Q: What does ωB97M-V/C-PCM//B3LYP-D4 give for HCl-mediated Si–N bond cleavage in the Si(NH2)2(OH)-NHSiH3 cluster model of SiN_x in water (3 extra explicit H2O, [preassociated etchant] = 1 M, associative mechanism) (remark: this method missed its lab check; the change with temperature is unreliable; probably overstates the barrier, as another protonated group would leave first; ωB97M-V's Si-N barriers are far below those from measured etch rates)?
A: The log10 of the Eyring rate constant per bond (s⁻¹) at 80 °C and 1 M preassociated etchant is -3.4.

Task: estimate the HSE06 on r2SCAN geometries result for an O atom (bonded to 2 In and 1 Ga; 3.69 Å from the defect) at interstitial H (charge +1; as a hydroxyl; nearest metals Zn at 2.4 Å, In at 2.5 Å, In at 2.6 Å, In at 2.7 Å and In at 2.7 Å) in amorphous In-Ga-Zn oxide (In:Ga:Zn = 4:1:1) (remark: such values missed their lab check; a learned potential made the glass).
Answer: ¹⁷O quadrupolar coupling constant C_Q 5.23 MHz

Q: What does RPBE//r2SCAN+rVV10 give for the reaction Hf(py)* + 4 F* → Hf vacancy + HfF4(py)(g) (py = pyridine) at a top Hf atom (originally bonded to 5 F and 1 O) on a-HfO2 with 6.7 F/nm² (1.19 nm² slab cell) (remark: not checked against measurements; a state may be metastable; one patch of a glass that a learned potential made; the surface is metastable, as it has a lower form)?
A: The etch product desorption energy is 0.92 eV.

Task: estimate the HSE06 (partly with r2SCAN force constants) + T-matrix and Boltzmann transport result for the Ta(In) defect in indium(III) phosphide (defects of charge +2 at 1 × 10²⁰ cm⁻³, no scattering by free electrons or holes) (remark: the same calculation in r2SCAN missed its lab check on dopants that give free carriers; the defect's scattering is probably a little low; from a small supercell, whose images affect the defect strongly).
Answer: phonon thermal conductivity at 300 K with mean free paths limited to 20 nm by boundary scattering 3.59 W/mK, phonon thermal conductivity at 300 K with mean free paths limited to 100 nm by boundary scattering 7.48 W/mK and phonon thermal conductivity at 300 K with mean free paths limited to 1000 nm by boundary scattering 14.2 W/mK

Q: What does HSE06 hybrid DFT give for the O(C) defect in cubic carbon (space group Fd-3m) (charge state +2) (remark: from a small supercell, whose images affect the defect strongly)?
A: The O-C bond length (4 nearest C atoms) is 1.64 Å and the O–C bond-stretching stiffness for each of the 4 C atoms closest to O is -5.8 eV/Å².

Task: estimate the rev-vdW-DF2 result for beta-PdCl2 (space group R-3) (remark: has imaginary modes).
Answer: ω_max (no LO–TO splitting) 321 cm-1, zero-point vibrational energy (ZPVE) 0.035 eV/atom and lattice vibrational entropy at T = 298 K per mol of formula units 96.7 J/(mol K)

Q: What does RPBE//rev-vdW-DF2 give for the reaction NbH2Cp2* → NbH2(Cp)* + (Cp)* on Si-terminated NbSi2(10-12) (remark: this method puts whole depositions too far uphill; the surface itself rearranges)?
A: The ΔEr (each adsorbed species calculated separately) is -0.66 eV.

Task: estimate the CCSD(T)//ωB97X-D3(BJ) result for bond scission in a free Ir(OH) molecule yielding Ir and OH (remark: not checked against measurements).
Answer: D_0 3.35 eV